Simulation summary

r2SCAN+rVV10//rev-vdW-DF2 gives the reaction cyclo[CCCCHCHCH]* → CCHCHCHCC* on Si/Ti-terminated C54-TiSi2(131) (axes a < b < c) (remark: not checked against measurements) a reaction energy (each species adsorbed separately) of -0.22 eV.
optB88-vdW//rev-vdW-DF2 predicts that the surface reaction CH3NC(CH2)N_ads → CH2CN_ads + CH3N_ads on NiAl(100), Al termination (remark: not checked against measurements) has a reaction energy (each species adsorbed separately) of 0.14 eV.
r2SCAN+rVV10 predicts that the reaction Si-H + H2S → Si-SH + H2 of one molecule with one Si-H bond in a-Si:H with 10 at.% H (H12Si108 model) (one 1.5 Å site chosen for a low transition-state energy, attacked Si having 1 H and 3 Si nearest neighbours, leaving H having 1 Si) (remark: this method missed its lab check on reaction energies; a learned potential made the glass; some cells of the glass have a lower form) has a reaction energy (from the free gas and the empty glass, with the by-product removed to the gas, negative if favourable) of -0.28 eV.
RPBE//rev-vdW-DF2 predicts that HI* + Cl* → HCl* + I* on Ru(0001) (5.9 Cl/nm² precoverage) (supercell area of 1.02 nm²) (remark: not checked against measurements) has a reaction energy (each species adsorbed separately) of -0.54 eV.
r2SCAN+rVV10//rev-vdW-DF2 predicts that the reaction AlH3Cl* → AlH3* + Cl* on Al-terminated Ni2Al3(10-11) (remark: this method puts whole depositions too far uphill) has a reaction energy (each species adsorbed separately) of -0.12 eV.
rev-vdW-DF2 gives the step Si2H6* + Cl* -> SiH3SiH2* + HCl* over Ni/Si-terminated NiSi(010), axes b < a < c (remark: not checked against measurements; an adsorbate has partly split) a reaction energy (each species adsorbed separately) of 0.94 eV.
r2SCAN+rVV10//rev-vdW-DF2 gives the reaction Al(N(CH3)2)2(MeCp)* → Al(N(CH3)2)(MeCp)* + N(CH3)2* on Al-terminated D023-ZrAl3(110) (remark: this method puts whole depositions too far uphill) a reaction energy (each species adsorbed separately) of -0.71 eV.
rev-vdW-DF2//r2SCAN+rVV10 gives the ligand transfer F* + SiHCl3 → Cl* + SiHFCl2, which hands Cl to a top Zn atom (originally bonded to 4 F and 1 O) on fluorinated wurtzite ZnO(10-10), with 11.9 F per nm² (1.34 nm² cell) (remark: not checked against measurements; the by-product is still bonded; the surface is metastable, as it has a lower form) a reaction energy (from the separated reactants to the adsorbed products, before desorption) of 0.21 eV.
optB88-vdW//rev-vdW-DF2 gives the reaction H2* → 2 H* on Mo(110) precovered with 1.7 PhMe per nm² (supercell area of 1.75 nm²) (remark: not checked against measurements; the search may have missed a lower arrangement of the layer) a reaction energy (each species adsorbed separately) of -1.06 eV.
r2SCAN+rVV10 gives the ligand transfer F* + NbCl5 → Cl* + NbFCl4, which hands Cl to a top Ga atom (originally bonded to 3 F and 2 O) on fluorinated β-Ga2O3(010), θ(F) = 11.6 nm⁻² (1.37 nm² supercell) (remark: not checked against measurements; the ligand ends on another atom; the surface is metastable, as it has a lower form) a reaction energy (from the most strongly bound state found to the separated products) of 2.11 eV.
rev-vdW-DF2 gives the reaction CH2CHCH* + O* → CH2CCH* + OH* on the Rh(100) surface (remark: not checked against measurements) a reaction energy (each species adsorbed separately) of -0.37 eV.
RPBE//rev-vdW-DF2 gives Si2H6(ads) → SiH3SiH2(ads) + H(ads) over EtCp-precovered (1.9 per nm²) Co/Si-terminated CoSi(100) (supercell area of 1.56 nm²) (remark: not checked against measurements; it may split as it lands) a reaction energy (each species adsorbed separately) of -0.28 eV.
r2SCAN+rVV10//rev-vdW-DF2 predicts that the reaction PF3* → PF2* + F* on Pt(111) (remark: not checked against measurements) has a reaction energy (each species adsorbed separately) of 0.95 eV.
r2SCAN+rVV10//rev-vdW-DF2 predicts that the reaction H2* → 2 H* on Si-terminated tetragonal WSi2(112) precovered with 12.1 Si per nm² (supercell area of 1.24 nm²) (remark: not checked against measurements; the surface itself rearranges) has a reaction energy (each species adsorbed separately) of -0.77 eV.
r2SCAN+rVV10 gives the reaction P-O + CH3OH → P-OCH3 + H-O of one molecule with one P-O bond in borophosphosilicate glass with three B and two P to 14 Si (modelled as Si28B6P4O75) (mean over 3 typical bonds) (remark: this method missed its lab check on reaction energies; the glass is a bond-switching model) a reaction energy (from the free gas and the empty glass, negative if favourable) of -0.05 eV.
RPBE//rev-vdW-DF2 gives the reaction ZrCp2Cl2* + SiI3* → ZrCp2Cl* + SiClI3* on Si-terminated ZrSi2(021) (axes c < a < b) (remark: this method puts whole depositions too far uphill) a reaction energy (each species adsorbed separately) of 0.99 eV.
r2SCAN+rVV10//rev-vdW-DF2 gives the reaction H2O* + I* → HI* + OH* on Al/Cu-terminated η2-CuAl(001) (axes b < c < a) (remark: not checked against measurements) a reaction energy (each species adsorbed separately) of 1.03 eV.
r2SCAN+rVV10//rev-vdW-DF2 predicts that the reaction H2O* → OH* + H* on Hf/N-terminated HfN(100) (remark: not checked against measurements) has a reaction energy (each species adsorbed separately) of -1.65 eV.
r2SCAN+rVV10//rev-vdW-DF2 gives the reaction Ni(iPr-dad)2* + O* → Ni(iPr-dad)* + CH3CH(CH3)NCH(O)CHNCH(CH3)CH3* on Ni(111) (iPr-dad: 1,4-diisopropyl-1,4-diazabutadiene) (remark: this method puts whole depositions too far uphill) a reaction energy (each species adsorbed separately) of 0.21 eV.
r2SCAN+rVV10//rev-vdW-DF2 predicts that the reaction H2* → 2 H* on Al-terminated RuAl(100) precovered with 3.7 N(CH3)2 per nm² (supercell area of 1.07 nm²) (remark: not checked against measurements; the layer rearranges into a lower form than its reference; the layer has a lower arrangement that the search missed) has a reaction energy (each species adsorbed separately) of -0.66 eV.
rev-vdW-DF2 gives the elementary step NiCl2(ads) → NiCl(ads) + Cl(ads) on Ni-terminated δ-Ni2Si(100) (cell axes b < a < c) at Ni precoverage of 22.9 nm⁻² (supercell area of 1.05 nm²) (remark: this method puts whole depositions too far uphill; a bond is so stretched that an adsorbate may be little more than its pieces; an adsorbed state may be short-lived; it may split as it lands) a reaction energy (each species adsorbed separately) of -0.18 eV.
r2SCAN+rVV10//rev-vdW-DF2 predicts that the reaction HfCl4* + SiH3* → HfCl3* + SiH3Cl* on Si-terminated HfSi(210) (axes b < c < a) (remark: this method puts whole depositions too far uphill) has a reaction energy (each species adsorbed separately) of 0.53 eV.
r2SCAN on r2SCAN+rVV10 geometries gives the reaction Ge-S + H2S → Ge-SH + H-S of one molecule with one Ge-S bond in GeS2 in non-crystalline form (average of 3 typical bonds) (remark: the same calculation in r2SCAN+rVV10 missed its lab check on reaction energies; a learned potential made the glass) a reaction energy (from the free gas and the empty glass, negative if favourable) of 0.65 eV.
RPBE//rev-vdW-DF2 gives the reaction CC(O)CCO* → CC(C)O* + CO* on Ir(100) (remark: not checked against measurements) a reaction energy (each species adsorbed separately) of -0.86 eV.
optB88-vdW//rev-vdW-DF2 gives the reaction CuH* → Cu* + H* on Al/Cu-terminated θ-CuAl2(101) (remark: this method puts whole depositions too far uphill) a reaction energy (each species adsorbed separately) of -0.15 eV.
ωB97M-V//r2SCAN+rVV10 gives the ligand transfer F* + Al(CH3)3 → CH3* + AlF(CH3)2, which hands CH3 to a top Zr atom (originally bonded to 6 F; already with 1 CH3 in place of as many F) on (100) surface of β-ZrF4 (1.54 nm² supercell) (remark: not checked against measurements; the product has a lower form) a reaction energy (from the most strongly bound state found to the separated products) of 2.18 eV.
rev-vdW-DF2 predicts that the reaction CH4* → CH3* + H* on Ru/Si-terminated CsCl-type RuSi(110) precovered with 8.2 CH3 per nm² (supercell area of 0.97 nm²) (remark: not checked against measurements; the surface itself rearranges; the layer rearranges into a higher form than its reference, and a lower one may exist) has a reaction energy (each species adsorbed separately) of 1.55 eV.
PBE0-D3(BJ) on r2SCAN+rVV10 geometries predicts that the reaction Ga-O + H2O → Ga-OH + H-O of one molecule with one Ga-O bond in InGaZnO4 in non-crystalline form (site: 1.87 Å Ga–O bond (typical), attacked Ga CN 5 (O), leaving O with 1 Ga, 2 Zn and 1 In neighbours at 103°, 106° and 131° to the bond) (remark: the same calculation in r2SCAN+rVV10 missed its lab check on reaction energies; a learned potential made the glass; other bonds change too; the search is unsure in glasses with a metal; the attacked bond doesn't fully break) has a reaction energy (from the free gas and the empty glass, negative if favourable) of 0.14 eV.
r2SCAN+rVV10 predicts that the reaction O-H* + O-Mn(C5H5)* → (O)2Mn* + CpH (later ligand exchange; following O-H* + MnCp2 → O-Mn(C5H5)* + CpH; the grafted Mn is bonded to one O and one OH of the surface) on amorphous SiO2 surface bearing 4.1 OH groups per nm² (1.45 nm² supercell) (remark: not checked against measurements; one patch of a glass that a learned potential made) has a reaction energy (to the separated products) of 1.29 eV, a reaction energy (to the adsorbed products, before desorption) of 0.04 eV and a desorption energy of the gaseous product of 1.25 eV.
rev-vdW-DF2//r2SCAN+rVV10 gives the reaction HCl(g) → Cl* + H* (dissociative adsorption; Cl goes to the Al rest atom and H to the Al adatom) at an adatom and the nearest rest atom (bare Al and bare Al) on clean AlN(0001) with a 2×2 Al-adatom reconstruction (1.00 nm² supercell) (remark: not checked against measurements) a reaction energy (from the separated reactants to the product) of -2.87 eV.
RPBE//rev-vdW-DF2 predicts that the reaction Si2H6* → 2 SiH3* on Si-terminated IrSi(011) (axes b < a < c) precovered with 5.1 F per nm² (1.57 nm² cell) (remark: not checked against measurements; an adsorbed state may be short-lived; it may split as it lands) has a reaction energy (each species adsorbed separately) of -2.24 eV.
rev-vdW-DF2//r2SCAN+rVV10 predicts that the reaction SiH2Cl* → SiHCl* + H* (decomposition of an adsorbed fragment; the group's H moves to a surface Si atom that is two bonds from its site) at the two atoms of one dimer (Si-SiH2Cl and Si-Cl) on otherwise clean Si(001)-2×1 with in-plane strain ε∥ = +1.5% (2.44 nm² supercell) (remark: not checked against measurements; a bare dimer is flat rather than buckled in some state; a ligand bridges two atoms, which the equation doesn't show; a state may be no true minimum; its electronic state is in doubt; on this stretched face a flat dimer may be lower; the reference surface relaxed to a lower form) has a reaction energy of 0.41 eV.